Simulation summary

Nb3SeI3Cl4 (P3m1) | r2SCAN+rVV10 | energy above hull 37 meV/atom | cohesive energy 4.17 eV/atom | density 4.99 g/cm³ | formation energy with spin-orbit coupling -1.200 eV/atom
TiAgZn$_{2}$ (Fm$\bar{3}$m) | r²SCAN | plasma frequency 2.77 eV | rms Fermi velocity 3.42 ×10⁵ m/s | resistivity times mean free path 23.9 ×10⁻¹⁶ Ω m²
Ta$_{5}$VMo$_{6}$ (Immm) | r²SCAN | absorption of a small sphere in water (400 to 700 nm) 13 μm²/μm³ | absorption of a small sphere in water (700 to 1350 nm) 4.2 μm²/μm³
Ca3Ni4Zn2 (C2/m) | r²SCAN | field gradient Vzz (Zn) 7.33 ×10²¹ V/m² | field gradient's asymmetry (Zn) 0.56 | quadrupole coupling size (Zn) 21.6 MHz | highest NQR line (Zn) 6.15 MHz
Sr$_{2}$FeO$_{3}$Br (P4/nmm) | r2SCAN+U+rVV10 shifted to the HSE06 gap | onset of direct absorption at 1 per μm 4.03 eV | calculated onset above band gap 0.13 eV | onset of direct absorption at 10 per μm 4.20 eV | direct absorption at 589 nm 0.00 per μm | efficiency of an ideal solar cell 0.5 μm thick by direct absorption 0.0 %
KNa$_{2}$Ni$_{2}$O$_{4}$ (P2$_{1}$/c) | r2SCAN+U | effective density of valence states at 300 K 9.1e+20 per cm³ | distance to the next valence band of its spin 0.00 eV | distance to the valence top of the other spin 0.07 eV
ScPd$_{2}$Ge$_{3}$ (I4/mmm) | r²SCAN | interband ε2 (0.5 eV) 84 | interband ε2 (0.75 eV) 38 | interband ε2 (1 eV) 29 | interband ε2 (1.25 eV) 34 | interband ε2 (1.5 eV) 35 | interband ε2 (2 eV) 25
LaMn$_{2}$Al$_{3}$ (P6/mmm) | r²SCAN | site moments (Mn) 3.62 μB | site moments (Al) -0.09 μB
Ba2SnSe3F2 (Pnma) | r2SCAN+rVV10 shifted to the HSE06 gap | refractive index at 589 nm (along a) 2.41 | refractive index at 589 nm (along b) 2.45 | refractive index at 589 nm (along c) 2.30
BaSrAu2P2 (P-3m1) | r²SCAN | sunlight absorbed by an opaque piece 62 % | daylight through a 10 nm film 33 % | width of hyperbolic range 0.00 eV | mean interband ε2 from 800 to 2500 nm 8.7
Ca$_{2}$NpN$_{3}$ (C2/m) | r²SCAN | resistivity times mean free path along worst axis 909 ×10⁻¹⁶ Ω m² | spin polarisation of current 100 %
Ag$_{3}$ZnF$_{6}$ (P2$_{1}$/c) | r²SCAN | elastic constant (C11) 89.4 GPa | elastic constant (C12) 75.6 GPa | elastic constant (C13) 59.8 GPa | elastic constant (C22) 109 GPa | elastic constant (C23) 59.4 GPa | elastic constant (C33) 86.5 GPa